gas-phase formation of MoHCl4 and SiHCl3 from MoCl5 and SiH2Cl2 via ligand exchange by ωB97X-D3(BJ) → interatomic distance R(Mo-H) of the newly created bond in the first product 1.64 Å, Mayer bond order (MBO) of the newly formed Mo–H bond in the first product 0.92, Hirshfeld charge of Mo in the first product 0.61 e, new Si–Cl bond length in the second product 2.03 Å, Si-Cl Mayer BO (bond formed, product 2) 1.22, Si Hirshfeld charge (product 2) 0.35 e
titanium disilicide (Fddd), Zr at the Si position (Zr_Si), cell axes in order of increasing length a, b, c by RPBE + defect scattering theory (remark: not checked against measurements) → direction-averaged residual resistivity per atomic percent in the dilute limit 33.4 μΩ cm per at.%
Cl⁻ formation from gas-phase FeCl by electron attachment with loss of atomic Fe by PBE0-D3(BJ)//ωB97X-D3(BJ) (remark: not checked against measurements; a ground state's spin is unsure) → reaction threshold energy from thermochemistry at 0 K 0.17 eV
a-SiO2 surface at a free OH coverage of 1.4 per nm², one impact of a neutral 5 eV H atom, incident along the normal, on a line that passes 0.34 Å from O 0.6 Å below the top and 1.46 Å from Si 1.2 Å below the top, slab at 0 K by r2SCAN molecular dynamics (remark: one trajectory, not a mean; a learned potential made the glass) → H projectile depth at deepest penetration (from the topmost host atom, positive downward) 0.05 Å, projectile–O distance of closest approach 0.77 Å, projectile–Si distance of closest approach 1.85 Å, maximum recoil energy of any O target atom 0.55 eV, maximum recoil energy of any Si target atom 0.11 eV, maximum recoil energy of any H target atom 0.03 eV
hafnium carbide (Fm-3m), vacancy-assisted Cu migration, substitutional on the Hf site, paired with a Hf vacancy, chemical potentials limited by the elemental phases or spontaneous vacancy formation, competing compounds neglected by DFT (r2SCAN) (remark: this method missed its lab check; a lower path may be missing; diffusion in real samples may be far faster) → diffusion activation energy at the equilibrium vacancy concentration under Hf-rich conditions 10.36 eV, diffusion activation energy at the equilibrium vacancy concentration under C-rich conditions 8.92 eV
antipolar orthorhombic (Pbca) Hf0.5Zr0.5O2 with Fe on 18.8% of the cation sites and compensating vacancies on 4.69% of the O sites, stress-free, one quasi-random Hf13Zr13Fe6O61 cell by r2SCAN+rVV10 (remark: not checked against measurements) → energy relative to the polar orthorhombic Pca2_1 phase -10.4 meV per formula unit
dissociative electron attachment to gas-phase C2H3Cl forming CH2⁻ and CHCl, parent molecule: chloroethylene by ωB97M-V//ωB97X-D3(BJ) (remark: not checked against measurements; a ground state's spin is unsure) → reaction threshold energy from thermochemistry at 0 K 6.37 eV
bare Mo(110), reaction [C2H5O]* + HfCl4 → Cl* + [C2H5O]HfCl3 at a full inhibitor layer of ethanol (bound by EtOH → C2H5O* + ½ H2; 5.9 per nm²), 1.54 nm² cell by rev-vdW-DF2//r2SCAN+rVV10 (remark: not checked against measurements; the top may be a constrained point on the way into the layer) → ETS relative to the separated reactants 0.58 eV
clean Ru(0001) surface, reaction TaCl5 → TaCl4* + Cl*, A = 1.01 nm² per cell by optB88-vdW//r2SCAN+rVV10 (remark: not checked against measurements) → reaction energy before product desorption, relative to the separated reactants, with the surface annealed -4.01 eV
PhSH adsorbed on bare TiN(100), non-dissociative adsorption, θ = 0.86 nm⁻² by r2SCAN+rVV10 (remark: this method missed its lab check) → adsorption energy, defined as E(adsorbate/surface) − E(surface) − E(free adsorbate) -1.20 eV
a free-standing (110) film of 10 cation layers cut from rock salt (Fm-3m) MgO, 2×2 cell, with 1 × (O replaced by 2 Cl) on each face per 50 Å² cell by r2SCAN+rVV10 (remark: not checked against measurements) → effective coordination number in cation layer 1 from the surface, averaged over both faces 4.3, effective coordination number in cation layer 2 from the surface, averaged over both faces 5.2, effective coordination number in cation layer 3 from the surface, averaged over both faces 5.9, effective coordination number in cation layer 4 from the surface, averaged over both faces 6.0, effective coordination number in cation layer 5 from the surface, averaged over both faces 6.0
amorphous In-Ga-Zn oxide (In:Ga:Zn = 2:2:1), Ga atom (neighbours O at 1.86, 1.87 and 1.88 Å; H at 1.57 Å; nearest metal Zn at 3.14 Å; 1.57 Å from the defect) at interstitial H (charge -1; as H on metal; nearest metals Ga at 1.6 Å, Ga at 2.4 Å, Zn at 2.5 Å, Zn at 3.0 Å and In at 3.5 Å) by LAK on r2SCAN geometries (remark: such values missed their lab check; a learned potential made the glass; usually not the lowest form at this charge; includes a lasting rearrangement of the glass) → ⁷¹Ga quadrupolar coupling constant C_Q -17.0 MHz, η (EFG) 0.70